Simulation summary

KCdCl3 (Pm-3m) was studied in DFT-PBE, where its calculated largest E_g near the Fermi energy equals 1.687 eV and its calculated energy of the lowest unoccupied state relative to the highest occupied state equals 1.687 eV.
Within Stillinger-Weber (force field), CdHgS2 (R3m) is found to have a V/N of 25.0 Å³ per atom.
Within EAM (force field), Ag1 Cu1 Ti2 (P4mm, No. 99) (remark: doubtful: it relaxed to a cell whose proportions differ from the given one's by over 8%; without LO-TO splitting) is found to have a maximum zone-center phonon frequency (no LO-TO splitting) of 264 1/cm.
Within DFT-PBE, a (112̄0)-oriented C2 Si1 Ti1 surface (P3m1, No. 156) (film 9.7 angstroms in thickness) is found to have an average nearest-neighbour interatomic distance of 1.889 Å, a film thickness t from the outermost nuclear positions of 8.446 Å and a minimum distance between any two atoms of 1.795 Å.
Neutral magnesium on the molybdenum site in double perovskite Sr₂MgMoO₆ (I4/m, No. 87) (40-site supercell) was studied in DFT (LDA), where its cell spin magnetic moment equals 0.000 μ_B and its maximum local spin moment equals 0.001 μ_B.
PtPdSe4 (P21/c) was studied in rev-vdW-DF2, where its a-axis lattice constant equals 5.790 Å and its unit-cell parameter b equals 5.924 Å.
Within r2SCAN+D3(BJ), a sheet of In2GaSeS3 (P3m1) (2 layers) is found to have an average nearest-neighbour interatomic distance of 2.454 Å, a separation of the outermost nuclei along the surface normal of 22.55 Å and an average interlayer spacing of 12.83 Å.
rock salt HfN (Fm3̄m, No. 225) was studied in RPBE, where its density of electronic states g(E) within roughly 0.2 eV on either side of the Fermi level equals 0.311 states/eV per atom and its average Fermi velocity equals 10.67 10⁵ m/s.